Calculated properties

In7N2P3As2 (space group Cm), -0.5% biaxial strain in the (010) plane by MACE-MPA-0+D3(BJ) (machine-learned potential) → energy difference ΔE with respect to the unstrained lattice 0.463 meV/atom, average in-plane normal stress (+ tensile, − compressive) -0.643 GPa
Mn₅Nb₅Si₆ (space group P31m, trigonal) by DFT (PBE) → mean atomic volume 14 Å³/atom
ordered W₀.₅Mo₀.₅Co₃ (space group P6̄m2, hexagonal), uniaxially strained by +2% along [112̄0] by EAM (force field) → energy difference ΔE with respect to the unstrained lattice -48.30 meV/atom, uniaxial tensile stress (negative in compression) -9.059 GPa
Hf₂Mg₃O₇ (space group Cmc2₁, orthorhombic), biaxially strained by +1.5% in the (001) plane by DFT (PBEsol) → mean atomic volume 11 Å³/atom